DFT results

hydroxylated monoclinic ZrO₂(001) surface (7.5 bridging OH/nm²), surface Zr atom (bonded to 6 O, and to N of the adsorbate; 1.0 Å below the adsorbate-free surface's top heavy atom) beside the adsorbed product of the step O-H* + ZrCp(NMe2)3 → O-Zr(C5H5)(NMe2)2* + HNMe2, surface concentration Γ = 0.93 nm⁻²; r2SCAN ΔSCF on r2SCAN+rVV10 geometries (remark: its lab check passed, but had no case like this; the product may have lower forms; less sure for a transition metal in a compound); core-level Zr 3d5/2 binding-energy shift (relative to the substrate's own line): -0.09 eV; initial-state part of the Zr 3d5/2 shift (relative to the substrate's own line): -0.08 eV; final-state (screening) part of the Zr 3d5/2 shift (relative to the substrate's own line): -0.01 eV